Formula	Space group	System	Theory	Remark	Result
MgCa2Ba	#12	point defect Cs_Ba, 1 in 8	r²SCAN	-	substitution energy 1.26 eV
Mg6SSe5	#12	-	r²SCAN	doubtful	mean electron effective mass 0.31 electron masses
molybdenum triiodide (MoI3)	#59	point defect Se_I (site 2 of 4), 1 in 24	rVV10	doubtful: this method may have relaxed the cell to another structure than the given one	substitution energy 0.91 eV
GaNi2Ca	#12	point defect Na_Ca (20-fold site), 1 in 9	BEEF-vdW	-	density of states within about 0.4 eV of the Fermi level 0.515 states/eV per atom
Ge2Bi2STe4	#160	point defect V_Te^{0} (next to 3 Bi), 36-atom cell	optB88-vdW	-	calculated widest gap near the Fermi level 0.328 eV; calculated gap between filled and empty levels 0.328 eV
Ta4CN(010) slab	#12	4.6 Å film	r²SCAN+D3(BJ)	-	surface energy 3.67 J/m²
Sc4SSe5	C2/m	P substituting for Se (site 1 of 3), 1 in 15	BEEF-vdW	-	density of states within about 0.4 eV of the Fermi level 0.210 states/eV per atom
CaIn2Ga2	I4/mmm	neutral In vacancy, 25-atom cell	PBEsol	-	density of states within about 0.4 eV of the Fermi level 0.367 states/eV per atom
AlZn2Y4Mg	#166	point defect La_Y (14-fold site), 1 in 16	r²SCAN+SOC	-	density of states within about 0.4 eV of the Fermi level 0.778 states/eV per atom
Sr2Pt4Ga3Bi	C222	neutral Ga vacancy (4-fold site), 30-atom cell, from the pure elements	r²SCAN	-	formation energy 0.66 eV
Ir8Co	I4/mmm	-	PBEsol	-	density of states within about 0.2 eV of the Fermi level 0.999 states/eV per atom; shear modulus (Hill average) 229.5 GPa; Young's modulus (Hill average) 571.9 GPa; elastic constant C11 705.8 GPa; elastic constant C12 167.5 GPa; elastic constant C13 253.0 GPa
NiSrGe3	#107	point defect V_Sr^{0}, 25-atom cell, from the pure elements	r²SCAN+SOC	doubtful: it includes the strain energy of another functional's geometry	formation energy 3.27 eV
Ti4CuBi2	I4/mcm	(101) surface, 10.9 Å film	optPBE-vdW	-	calculated band gap 0.00 eV
ZnGeN2	I-42d	-	HSE06	-	lattice constant a 4.560 Å; lattice constant c 8.735 Å; density 6.070 g/cm³; mean distance to the nearest neighbour 1.905 Å; shortest distance between two atoms 1.858 Å
AlPdZr2	-	(110) thin film, about 11 Å thick, with In for the outermost Al	HISS	-	calculated band gap 0.00 eV
PdCoZr4(110) slab	#124	9.1 Å film	r²SCAN+rVV10	-	surface energy 1.85 J/m²